Computed values

We ran RPBE on substitutional Ru (Ru_{Ni}) in nickel and found that its local moment of the impurity atom is 0.9 Bohr magnetons and its change in total magnetic moment due to the defect is 0.4 Bohr magnetons.

When substitutional P (P_{Co}) in fcc cobalt metal is calculated with DFT (PBEsol), the local moment of the impurity atom is 0.0 Bohr magnetons and the change in total magnetic moment due to the defect is -3.4 Bohr magnetons.

When Ni on Rh's site in Rh (Fm-3m) is calculated with RPBE, the local moment of the impurity atom is 0.0 Bohr magnetons and the change in total magnetic moment due to the defect is 0.0 Bohr magnetons.

We ran DFT (PBEsol) on substitutional Au (Au_{Fe}) in α-elemental iron and found that its local moment of the impurity atom is 0.2 Bohr magnetons and its change in total magnetic moment due to the defect is -1.3 Bohr magnetons.

When substitutional Mn (Mn_{Ir}) in iridium is calculated with DFT (r2SCAN), the local moment of the impurity atom is 3.4 Bohr magnetons and the change in total magnetic moment due to the defect is 2.5 Bohr magnetons.

We ran RPBE on a Co-vacancy complex (Va_{Au}–Co_{Au}) in gold (at the lowest point of the migration energy curve) and found that its local moment of the impurity atom is 2.0 Bohr magnetons and its change in total magnetic moment due to the defect is 2.1 Bohr magnetons.

We ran DFT (r2SCAN) on Mn on Nb's site in Nb (Im-3m) and found that its local moment of the impurity atom is 3.4 Bohr magnetons and its change in total magnetic moment due to the defect is 1.8 Bohr magnetons.

When a Co-vacancy complex (Va_{W}–Co_{W}) in wolfram (at the lowest point of the migration energy curve) is calculated with RPBE, the local moment of the impurity atom is 1.5 Bohr magnetons and the change in total magnetic moment due to the defect is 1.7 Bohr magnetons.